Computed values

Compound & Symmetry & Case & Theory & Result \\
\hline
intermetallic Nb2Ti3Cu4 & P-3m1 & - & HSE06 & lowest optical phonon at the zone centre (negative if imaginary) 49.86 cm⁻¹ \\
intermetallic Fe5CoNi6 & Immm & - & PET-OMat-S (machine-learned potential) & lowest optical phonon at the zone centre (negative if imaginary) 131.1 cm⁻¹ \\
Ga3Al5PAs7 & R3m & - & MACE-MPA-0 (machine-learned potential) & lowest optical phonon at the zone centre (negative if imaginary) 32.80 cm⁻¹ \\
SrAg4Sb4 (strontium silver antimonide) & I4/m & - & PBEsol & lowest optical phonon at the zone centre (negative if imaginary) 18.05 cm⁻¹ \\
intermetallic FeGa5 & I4/mcm & - & PBEsol & lowest optical phonon at the zone centre (negative if imaginary) 52.65 cm⁻¹ \\
Mg2SnSiN4 & I-4 & -3% biaxial strain in the (001) plane & PBEsol & lowest optical phonon at the zone centre (negative if imaginary) 215.3 cm⁻¹; mean electronic relative permittivity 5.247; long-wavelength refractive index (mean over directions) 2.291; birefringence (extraordinary less ordinary index) 0.090 \\
BaScGeF & P4/nmm & - & SevenNet-0 (machine-learned potential) & lowest optical phonon at the zone centre (negative if imaginary) 60.30 cm⁻¹ \\
Cd5Zn2S6Se & R3m & - & PET-OMAD-S (machine-learned potential) & lowest optical phonon at the zone centre (negative if imaginary) 23.39 cm⁻¹ \\
Li3PSe4 (lithium tetraselenophosphate) & I-42m & - & vdW-DF3-opt1 & lowest optical phonon at the zone centre (negative if imaginary) 46.94 cm⁻¹ \\
intermetallic Pd2PtCo5 & Cmmm & - & EAM (force field) & lowest optical phonon at the zone centre (negative if imaginary) 77.33 cm⁻¹ \\
intermetallic Ni2CuIn4 & R-3m & - & PBEsol & lowest optical phonon at the zone centre (negative if imaginary) 74.04 cm⁻¹ \\
Hg2Zn3SSe4 & R3m & - & Stillinger-Weber (force field) & lowest optical phonon at the zone centre (negative if imaginary) 33.26 cm⁻¹ \\
Cd3MgS2Te2 & Pmm2 & - & PBEsol & lowest optical phonon at the zone centre (negative if imaginary) 24.39 cm⁻¹ \\
intermetallic Fe3Pt2Ni3 & R3m & - & EAM (force field) & lowest optical phonon at the zone centre (negative if imaginary) 31.00 cm⁻¹ \\
intermetallic NbRuCu4 & F-43m & - & HSE06 & lowest optical phonon at the zone centre (negative if imaginary) 102.5 cm⁻¹ \\
intermetallic FeCoPtMn5 & Pmm2 & - & PET-OMat-S (machine-learned potential) & lowest optical phonon at the zone centre (negative if imaginary) 114.3 cm⁻¹ \\